First-principles data

Calculations on NaTl2VSe4 (I-4) with r2SCAN+rVV10 yield a V/N of 29.9 Å3/atom.
Calculations on KGd(CO3)2 (C2/c) with r²SCAN yield a V/N of 13.3 Å3/atom.